- rhombohedral Sc2Mg2Pd3 (R-3m): DFT (r2SCAN) absorption of a small sphere in water (400 to 700 nm) 26 μm²/μm³, absorption of a small sphere in water (700 to 1350 nm) 5.1 μm²/μm³
- La2Pt2In (Cmmm): DFT (r2SCAN) absorption of a small sphere in water (400 to 700 nm) 17 μm²/μm³, absorption of a small sphere in water (700 to 1350 nm) 6.6 μm²/μm³
- rhombohedral ScAg2Ga2 (R-3m): DFT (r2SCAN) absorption of a small sphere in water (400 to 700 nm) 16 μm²/μm³, absorption of a small sphere in water (700 to 1350 nm) 4.5 μm²/μm³
- tetragonal Sc4RhPd3 (P4/mmm): DFT (r2SCAN) absorption of a small sphere in water (400 to 700 nm) 29 μm²/μm³, absorption of a small sphere in water (700 to 1350 nm) 6.9 μm²/μm³